Simulation summary

[DFT-r2SCAN] rhombohedral Mg2ScCr3S8 (space group R-3m): average vibrational frequency of the magnesium atoms = 261 cm-1, average vibrational frequency of the scandium atoms = 214 cm-1, average vibrational frequency of the chromium atoms = 227 cm-1, average vibrational frequency of the sulfur atoms = 259 cm-1
[r²SCAN+U] trigonal CaMgNiF6 (space group P-31c): average vibrational frequency of the calcium atoms = 227 cm-1, average vibrational frequency of the magnesium atoms = 354 cm-1, average vibrational frequency of the nickel atoms = 239 cm-1, average vibrational frequency of the fluorine atoms = 296 cm-1
[DFT-r2SCAN] monoclinic GdBi2AuO6 (space group P2/m): average vibrational frequency of the gadolinium atoms = 121 cm-1, average vibrational frequency of the bismuth atoms = 109 cm-1, average vibrational frequency of the gold atoms = 146 cm-1, average vibrational frequency of the oxygen atoms = 389 cm-1
[r²SCAN+U] rhombohedral Ba2Mn(BO3)2 (space group R-3m): average vibrational frequency of the barium atoms = 104 cm-1, average vibrational frequency of the manganese atoms = 189 cm-1, average vibrational frequency of the boron atoms = 881 cm-1, average vibrational frequency of the oxygen atoms = 441 cm-1
[DFT-r2SCAN] monoclinic Y2GeO5 (space group P21/c): average vibrational frequency of the yttrium atoms = 193 cm-1, average vibrational frequency of the germanium atoms = 301 cm-1, average vibrational frequency of the oxygen atoms = 438 cm-1
[DFT-r2SCAN] orthorhombic CdZnO2 (space group Pmn21): average vibrational frequency of the cadmium atoms = 120 cm-1, average vibrational frequency of the zinc atoms = 179 cm-1, average vibrational frequency of the oxygen atoms = 419 cm-1
[DFT-r2SCAN] NiAs-type AlAs: average vibrational frequency of the aluminum atoms = 221 cm-1, average vibrational frequency of the arsenic atoms = 156 cm-1
[r²SCAN+U] orthoferrite TbFeO3: average vibrational frequency of the terbium atoms = 132 cm-1, average vibrational frequency of the iron atoms = 260 cm-1, average vibrational frequency of the oxygen atoms = 417 cm-1
[r²SCAN+rVV10] orthorhombic GdSI (space group Pmmn): average vibrational frequency of the gadolinium atoms = 107 cm-1, average vibrational frequency of the sulfur atoms = 232 cm-1, average vibrational frequency of the iodine atoms = 73 cm-1
[DFT-r2SCAN] tetragonal PrAu2Si2 (space group I4/mmm): average vibrational frequency of the praseodymium atoms = 105 cm-1, average vibrational frequency of the gold atoms = 73 cm-1, average vibrational frequency of the silicon atoms = 275 cm-1
[DFT-r2SCAN] spinel Co2FeS4: average vibrational frequency of the cobalt atoms = 246 cm-1, average vibrational frequency of the iron atoms = 191 cm-1, average vibrational frequency of the sulfur atoms = 291 cm-1
[DFT-r2SCAN] Cu2BeGeS4 (space group I-42m): average vibrational frequency of the copper atoms = 127 cm-1, average vibrational frequency of the beryllium atoms = 449 cm-1, average vibrational frequency of the germanium atoms = 201 cm-1, average vibrational frequency of the sulfur atoms = 283 cm-1
[r²SCAN+rVV10] monoclinic Nb2NiSe2S4 (space group C2/m): average vibrational frequency of the nickel atoms = 210 cm-1, average vibrational frequency of the niobium atoms = 202 cm-1, average vibrational frequency of the selenium atoms = 159 cm-1, average vibrational frequency of the sulfur atoms = 280 cm-1
[DFT-r2SCAN] orthorhombic Gd2TiO5: average vibrational frequency of the gadolinium atoms = 135 cm-1, average vibrational frequency of the titanium atoms = 365 cm-1, average vibrational frequency of the oxygen atoms = 415 cm-1
[r²SCAN+rVV10] orthorhombic NbOF3 (space group Aem2): average vibrational frequency of the niobium atoms = 271 cm-1, average vibrational frequency of the oxygen atoms = 440 cm-1, average vibrational frequency of the fluorine atoms = 305 cm-1
[r²SCAN+U] monoclinic Ca2CoZrO6 (space group P21/c): average vibrational frequency of the calcium atoms = 205 cm-1, average vibrational frequency of the cobalt atoms = 347 cm-1, average vibrational frequency of the zirconium atoms = 228 cm-1, average vibrational frequency of the oxygen atoms = 413 cm-1
[DFT-r2SCAN] TiRhAs (space group Pnma): average phonon frequency ⟨ω⟩ = 191 cm-1, ΘD from the first moment of the phonon DOS = 367 K, largest phonon DOS gap = 0 cm-1, vibrational zero-point energy = 35.5 meV per atom, heat capacity per unit mass at constant volume and 298 K = 0.307 J/g·K
[r²SCAN+rVV10] monoclinic Ba2Bi2O2Se3 (space group C2/m): average vibrational frequency of the barium atoms = 98 cm-1, average vibrational frequency of the bismuth atoms = 86 cm-1, average vibrational frequency of the oxygen atoms = 357 cm-1, average vibrational frequency of the selenium atoms = 111 cm-1
[DFT-r2SCAN] orthorhombic CaPdIn (space group Pnma): average vibrational frequency of the calcium atoms = 154 cm-1, average vibrational frequency of the palladium atoms = 100 cm-1, average vibrational frequency of the indium atoms = 108 cm-1
[DFT-r2SCAN] CaLa2PdO6 (space group P21/c): average vibrational frequency of the calcium atoms = 271 cm-1, average vibrational frequency of the lanthanum atoms = 125 cm-1, average vibrational frequency of the palladium atoms = 265 cm-1, average vibrational frequency of the oxygen atoms = 386 cm-1
[DFT-r2SCAN] Ruddlesden-Popper SrLa2Al2O7: average vibrational frequency of the strontium atoms = 144 cm-1, average vibrational frequency of the lanthanum atoms = 149 cm-1, average vibrational frequency of the aluminum atoms = 418 cm-1, average vibrational frequency of the oxygen atoms = 412 cm-1
[DFT-r2SCAN] ZnRu2O6 (space group P321): average vibrational frequency of the zinc atoms = 192 cm-1, average vibrational frequency of the ruthenium atoms = 249 cm-1, average vibrational frequency of the oxygen atoms = 450 cm-1
[DFT-r2SCAN] BeO (space group P63/m): average vibrational frequency of the beryllium atoms = 685 cm-1, average vibrational frequency of the oxygen atoms = 548 cm-1
[DFT-r2SCAN] SrLaCuGaO5 (space group Cm): average vibrational frequency of the strontium atoms = 145 cm-1, average vibrational frequency of the lanthanum atoms = 125 cm-1, average vibrational frequency of the copper atoms = 229 cm-1, average vibrational frequency of the gallium atoms = 247 cm-1, average vibrational frequency of the oxygen atoms = 381 cm-1
[r²SCAN+rVV10] orthorhombic Sr2MgBi2 (space group Cmc21): average vibrational frequency of the strontium atoms = 100 cm-1, average vibrational frequency of the magnesium atoms = 203 cm-1, average vibrational frequency of the bismuth atoms = 71 cm-1
[DFT-r2SCAN] monoclinic Ca2AlF8 (space group C2/m): average phonon frequency ⟨ω⟩ = 288 cm-1, ΘD from the first moment of the phonon DOS = 553 K, largest phonon DOS gap = 39 cm-1, vibrational zero-point energy = 53.6 meV per atom, heat capacity per unit mass at constant volume and 298 K = 0.884 J/g·K
[r²SCAN+rVV10] orthorhombic LaYS3 (space group Pnma): average vibrational frequency of the lanthanum atoms = 99 cm-1, average vibrational frequency of the yttrium atoms = 157 cm-1, average vibrational frequency of the sulfur atoms = 216 cm-1
[DFT-r2SCAN] orthorhombic In2SiO5 (space group Pnnm): average vibrational frequency of the indium atoms = 175 cm-1, average vibrational frequency of the silicon atoms = 569 cm-1, average vibrational frequency of the oxygen atoms = 478 cm-1
[r²SCAN+rVV10] BaMnS2 (space group Cmcm): average vibrational frequency of the barium atoms = 85 cm-1, average vibrational frequency of the manganese atoms = 176 cm-1, average vibrational frequency of the sulfur atoms = 211 cm-1
[DFT-r2SCAN] SrGe4O9 (space group P321): average vibrational frequency of the strontium atoms = 98 cm-1, average vibrational frequency of the germanium atoms = 294 cm-1, average vibrational frequency of the oxygen atoms = 494 cm-1
[DFT-r2SCAN] BaMg3Sn2 (space group C2/m): average vibrational frequency of the barium atoms = 70 cm-1, average vibrational frequency of the magnesium atoms = 191 cm-1, average vibrational frequency of the tin atoms = 96 cm-1
[r²SCAN+rVV10] rhombohedral CoPt3O8 (space group R-3m): average vibrational frequency of the cobalt atoms = 341 cm-1, average vibrational frequency of the platinum atoms = 206 cm-1, average vibrational frequency of the oxygen atoms = 526 cm-1